Calculations on PbGa2SiS6 (P1) with r2SCAN+rVV10 yield a formation enthalpy of -0.8 eV atom⁻¹.

Calculations on Rb3Zr4Se8 (R3m) with r2SCAN+rVV10, from the Fermi surface yield a direction-averaged plasma frequency of 3.01 eV.

With HSE, we obtain for Hf2N2Se (Immm) a calculated smallest direct gap of 2.96 eV.

Calculations on BaB2P4 (C2) with r²SCAN yield an ε_∞ (r2SCAN) of 7.68.

With HSE, we obtain for MgZnTe2 (Pmn21) a calculated E_g of 2.7 eV.

With r²SCAN, we obtain for WBeB (P-6m2) a mean atomic volume of 9 Å^3/atom.

Calculations on Ga4P4Se3S13 (P1) with r2SCAN+rVV10 yield a crystal density of 3.05 g cm⁻³ and an energy relative to competing phases of 12 meV atom⁻¹.

With HSE, we obtain for DySbOSe2 (Pmn21) (remark: 4f levels left out) a calculated E_g of 0.2 eV.

With HSE, we obtain for SrPb4Be16Ti4O29 (Cm) a calculated smallest direct gap of 3.34 eV and a calculated SOC-corrected band gap of 3.24 eV.

With r²SCAN, we obtain for Sc2WO6 (P21212) (remark: without LO-TO splitting) a highest-frequency Γ mode without LO–TO splitting of 848 cm^-1.

With r2SCAN+rVV10, we obtain for YCuTe2 (P3m1) a magnetic moment per atom of 0.0 μ_B/atom.

Calculations on Zr2NS2Cl (P-3m1) (temperature: 300) with Boltzmann equation in r2SCAN+rVV10 yield a directionally averaged lattice thermal conductivity κ_L at 300 K from the r2SCAN phonon BTE of 10.79 W/(m·K), a minimum over directions of the lattice thermal conductivity κ_l at 300 K from r2SCAN Boltzmann transport of 1.17 W/(m·K), a lattice thermal conductivity anisotropy κ_max/κ_min at 300 K (dispersion-corrected r2SCAN) of 13.4, a mean relative phonon linewidth at 300 K (dispersion-corrected r2SCAN) of 2.4 % and a r2SCAN BTE coherent share of κ_lat at 300 K of 1 %.

Calculations on Sc3AlH (Pm-3m) with r²SCAN yield a formation enthalpy of -0.4 eV atom⁻¹.

With r²SCAN, we obtain for LaThP2 (R-3m) a mean atomic volume of 26 Å^3/atom.

Calculations on NiTa4Te4 (P4/mcc) with r2SCAN+rVV10 yield a formation enthalpy of -0.4 eV atom⁻¹.

With HSE, we obtain for GeOF2 (Cc) a calculated E_g of 5.0 eV.

Calculations on Tl4SiS4 (I-4) with r2SCAN+rVV10 yield a magnetic moment per atom of 0.0 μ_B/atom.

Calculations on LiMgOsH6 (P-4m2) with r²SCAN (remark: the magnetic order is undecided) yield a maximum atomic magnetic moment μ_max of 0.29 Bohr magnetons, a net magnetization of 0.00 T, an unsigned degree of spin polarisation at E_F of 0.0 % and a magnetic energy difference ΔE = E_other − E_FM (lowest-energy other order) of -1 meV per magnetic atom.

With r2SCAN+rVV10, we obtain for LiSnP (P63mc) a low-frequency dielectric constant of 20.

Calculations on Cs2Pd3Si3 (P-62m) with GGA-PBEsol yield a crystal density of 5.06 g cm⁻³ and a DOS at the Fermi level of 0.57 per eV per atom.

With r2SCAN with independent particles and vdW-DF3-opt2's gap, where absorption reaches 1 per μm, we obtain for PtSnS (R3) (remark: by direct transitions alone, 0.32 eV above the indirect gap) a photon energy at which the absorption coefficient reaches 1 μm⁻¹ of 1.01 eV.

With r2SCAN, for the best-conducting or the mean polarisation, we obtain for KTl3 (P63/mmc) an energy of the lowest-lying plasmon mode for the most conducting or the mean polarization of 9.24 eV.

Calculations on Nb2Os (I4/mmm) with r²SCAN yield a mean atomic volume of 17 Å^3/atom.

Calculations on UCo2B2 (I4/mmm) with r²SCAN yield a crystal density of 10.89 g cm⁻³, an energy relative to competing phases of 32 meV atom⁻¹, a crystal binding energy relative to isolated atoms of 5.83 eV atom⁻¹ and a DOS at the Fermi level of 0.34 per eV per atom.

With HSE, we obtain for PtGe2O6 (P-31m) a calculated E_g of 2.6 eV.

With PBEsol, harmonic, we obtain for Ca2Au2Bi (Cmmm) a lowest non-acoustic phonon frequency at Γ using the PBEsol functional (negative values denote imaginary modes) of 42 cm^-1, a PBEsol wavenumber of the highest mode at q = 0 with no LO-TO correction of 178 cm^-1, a minimum phonon wavenumber over wave vectors that double the unit cell (DFT-PBEsol, negative when imaginary) of -16 cm^-1, a largest imaginary phonon frequency from PBEsol (shown as negative, 0 if none) of -16 cm^-1 and a maximum lattice vibrational frequency at the PBEsol level of 218 cm^-1.

Calculations on K2HgSe2 (Pbam) with r2SCAN+rVV10 yield a magnetic moment per atom of 0.0 μ_B/atom.

Calculations on Ti2WGe2 (Immm) with r²SCAN yield a magnetic moment per atom of 0.0 μ_B/atom.

Calculations on YNi4Be (P-6m2) with r2SCAN+rVV10 yield a formation enthalpy of -0.3 eV atom⁻¹.

Calculations on NaLiBe2F6 (C2/c) with r²SCAN yield a mean atomic volume of 10 Å^3/atom.

Calculations on PrRe2B2 (Fddd) with PBEsol, Reuss's bound at 300 K yield a Reuss-averaged bulk modulus at 300 K (PBEsol) of 190 GPa.

Calculations on Li2HgCl4 (I-42m) with r2SCAN+rVV10 yield a lowest optical phonon frequency at Γ of 54 cm^-1, a highest phonon frequency at Γ with the non-analytical term correction of 429 cm^-1 and an average frequency of the IR-active modes of 82 cm^-1.